First-principles data

r²SCAN run on monoclinic RuNaK₂F₆ (#14) finished: frequency of the highest phonon mode = 582 cm⁻¹, frequency of the uppermost LO branch as q → 0 = 582 cm⁻¹, mean vibrational frequency = 233 cm⁻¹, Debye temperature from the mean phonon frequency = 447 K, largest phonon band gap = 177 cm⁻¹, zero-point energy = 43.4 meV/atom
r²SCAN+rVV10 run on vacancy-ordered double perovskite Rb2ZrCl6 (Fm-3m) finished: frequency of the highest phonon mode = 359 cm⁻¹, frequency of the uppermost LO branch as q → 0 = 355 cm⁻¹, mean vibrational frequency = 139 cm⁻¹, Debye temperature from the mean phonon frequency = 268 K, largest phonon band gap = 96 cm⁻¹, zero-point energy = 25.9 meV/atom
r²SCAN run on high-temperature YB₃H₁₂ finished: frequency of the highest phonon mode = 2444 cm⁻¹, mean vibrational frequency = 1127 cm⁻¹, Debye temperature from the mean phonon frequency = 2162 K, largest phonon band gap = 985 cm⁻¹, zero-point energy = 209.6 meV/atom, specific isochoric heat capacity c_v at T = 298 K = 1.11 J/(g K)
r²SCAN+U run on hexagonal CoLi₈O₆ (#185) finished: frequency of the highest phonon mode = 750 cm⁻¹, frequency of the uppermost LO branch as q → 0 = 734 cm⁻¹, mean vibrational frequency = 414 cm⁻¹, Debye temperature from the mean phonon frequency = 795 K, largest phonon band gap = 0 cm⁻¹, zero-point energy = 77.1 meV/atom
r²SCAN run on B2 LaMg (Pm-3m) finished: frequency of the highest phonon mode = 203 cm⁻¹, mean vibrational frequency = 125 cm⁻¹, Debye temperature from the mean phonon frequency = 240 K, largest phonon band gap = 48 cm⁻¹, zero-point energy = 23.3 meV/atom, specific isochoric heat capacity c_v at T = 298 K = 0.295 J/(g K)
r²SCAN+rVV10 run on KNa2Sb (Fm-3m) finished: frequency of the highest phonon mode = 191 cm⁻¹, frequency of the uppermost LO branch as q → 0 = 167 cm⁻¹, mean vibrational frequency = 115 cm⁻¹, Debye temperature from the mean phonon frequency = 220 K, largest phonon band gap = 0 cm⁻¹, zero-point energy = 21.4 meV/atom
r²SCAN run on BaB2S4 (Cc) finished: frequency of the highest phonon mode = 916 cm⁻¹, frequency of the uppermost LO branch as q → 0 = 916 cm⁻¹, mean vibrational frequency = 345 cm⁻¹, Debye temperature from the mean phonon frequency = 662 K, largest phonon band gap = 132 cm⁻¹, zero-point energy = 64.2 meV/atom
r²SCAN run on σ-Ta2Al (P42/mnm) finished: frequency of the highest phonon mode = 401 cm⁻¹, mean vibrational frequency = 190 cm⁻¹, Debye temperature from the mean phonon frequency = 365 K, largest phonon band gap = 20 cm⁻¹, zero-point energy = 35.3 meV/atom, specific isochoric heat capacity c_v at T = 298 K = 0.177 J/(g K)
r²SCAN+rVV10 run on Mg3CdSe4 (P-43m) finished: frequency of the highest phonon mode = 333 cm⁻¹, frequency of the uppermost LO branch as q → 0 = 333 cm⁻¹, mean vibrational frequency = 176 cm⁻¹, Debye temperature from the mean phonon frequency = 337 K, largest phonon band gap = 70 cm⁻¹, zero-point energy = 32.7 meV/atom
r²SCAN run on SrMgIn3 (I-4m2) finished: frequency of the highest phonon mode = 215 cm⁻¹, mean vibrational frequency = 113 cm⁻¹, Debye temperature from the mean phonon frequency = 217 K, largest phonon band gap = 32 cm⁻¹, zero-point energy = 21.0 meV/atom, specific isochoric heat capacity c_v at T = 298 K = 0.265 J/(g K)
r²SCAN+rVV10 run on elpasolite HoNaCs₂Cl₆ finished: frequency of the highest phonon mode = 306 cm⁻¹, mean vibrational frequency = 124 cm⁻¹, Debye temperature from the mean phonon frequency = 238 K, largest phonon band gap = 50 cm⁻¹, zero-point energy = 23.0 meV/atom, specific isochoric heat capacity c_v at T = 298 K = 0.359 J/(g K)
r²SCAN run on LaGaIrO6 (P-31c) finished: frequency of the highest phonon mode = 737 cm⁻¹, mean vibrational frequency = 349 cm⁻¹, Debye temperature from the mean phonon frequency = 669 K, largest phonon band gap = 34 cm⁻¹, zero-point energy = 64.9 meV/atom, specific isochoric heat capacity c_v at T = 298 K = 0.347 J/(g K)